With r²SCAN+rVV10, we obtain for Pm-3m SrMg(110) on Pm-3m Ni3Ge(110) a work of separation of 2.91 J/m2, a shortest film–substrate distance of 2.62 angstrom and a work function difference (film minus the substrate) of -1.57 eV. Calculations on Sr2In2O5(100) with a SrHfO3(010) overlayer with r²SCAN+rVV10 with HSE06 band edges yield a valence band step from the substrate to the film of -0.655 eV and a conduction band step from the substrate to the film of 2.79 eV. Calculations on a PtSeS/WSe2 van der Waals heterostructure with r²SCAN+rVV10 yield an areal binding energy of 16.4 meV/Å², an interlayer spacing of 3.41 angstrom and an interface dipole of 0.178 eV. Calculations on Ag(100)/RuGa2(111) with r²SCAN+rVV10 (remark: this method failed a lab check: work of separation) yield a work of separation of 2.11 J/m2. Calculations on the Pb(111)/1L WS2 junction with r²SCAN+rVV10 yield an unrelaxed W_sep of 0.403 J/m2, an interfacial spacing of 3.32 angstrom, a work function Φ of the contact of 3.83 eV and a change in vacuum level upon adsorption of the 2D material of 0.433 eV. With r²SCAN+rVV10, we obtain for YB4(001)/ScNbO4(010) (remark: this method failed a lab check: work of separation) a work of separation of 2.02 J/m2. Calculations on R-3m Sb(0001) on Pmmn Cu3Al(001) with r²SCAN+rVV10 yield a work of separation of 1.10 J/m2, a shortest film–substrate distance of 2.59 angstrom and a work function difference (film minus the substrate) of -0.553 eV. Calculations on Ti(0001)/Ag3AsS4(010) with r²SCAN+rVV10 yield a shortest film–substrate distance of 2.30 angstrom and an interface dipole of -0.812 eV.